Simulation summary

cadmium(II) sulfide in No. 186, 1/3[1-100](0001) slip, glide set by DFT-r2SCAN → magnitude of the slip vector 2.404 Å
diamond cubic Si in Fd-3m, interstitial Mn, charge +1, spin 2, about C3v symmetry, nucleus: Si with 4 Si at 2.34 to 2.35 Å, 4.81 Å from the atom with the most spin, mean of 3 alike by r2SCAN on HSE06 geometries → spin density integrated over the atom's Voronoi cell 0.018 electrons
monoclinic hafnium dioxide, pair made of Si incorporated on the Hf sublattice and an O vacancy (SiHf–VO), charge +1, spin 1/2, on the O site with 3 Hf at a mean 2.08 Å, about C1 symmetry, nucleus: O with 1 Si at 1.72 Å and 3 Hf at 2.23 to 2.58 Å, 3.86 Å from the atom with the most spin by r2SCAN on HSE06 geometries (remark: this charge is never the stable one; in a test radical the isotropic part was over 25% off the all-electron value) → a_iso(¹⁷O) -23.2 MHz, ¹⁷O dipolar hyperfine coupling T (A∥ = a_iso + 2T) -4.65 MHz
NEt3 adsorbed on amorphous SiO2 with 4.1 OH per nm², coverage 0.69 per nm², reacted: C6H16N (with H from the surface, unbound) by ωB97M-V//r2SCAN+rVV10 (remark: the same calculation in r2SCAN+rVV10 missed its lab check; one small patch, and a learned potential made the glass; the surface is metastable, as it has a lower form; other products may be lower) → reactive adsorption energy relative to the gas-phase molecule (negative = exothermic) -1.50 eV